Crystal	Case	Theory	Remark	Average initial-state O 1s core-level binding energy shift relative to the same atoms in the defect-free structure [eV]
amorphous InGaZnO4	15 O atoms (those within 4 Å of the defect) at an O vacancy holding one H (charge +1; as H on metal; the missing O was bonded to 2 Ga and 1 Zn; nearest metals Zn at 2.2 Å, Ga at 2.2 Å, Ga at 2.4 Å, Zn at 2.8 Å and Ga at 3.2 Å)	r2SCAN	not checked against measurements; a learned potential made the glass; without the cell's charged background, about 0.2 eV higher per unit of positive charge	0.14